Calculated properties

LiIO4 in #13 / r2SCAN meta-GGA / crystal density: 4.90 g cm⁻³ / signed distance to the hull of all other phases (positive above): 112 meV/atom / cohesive energy (E_coh): 3.09 eV per atom
NaLiCO3 in #189 / r2SCAN meta-GGA / ε_elec from r2SCAN: 2.24
Ag2AlBS4 in #17 / an optimally tuned hybrid (PBE-based) / tuned amount of Fock exchange in the short range: 26.8 % / Wannier spread Ω of the orbital used for tuning: 2.05 Å²
InVCl2F2 in #123 / r²SCAN linear response / magnon band width W_mag (linear-response method): 25 meV / Curie-Weiss temperature from linear response: -93 K / spin-wave velocity (linear response): 10.2 km s⁻¹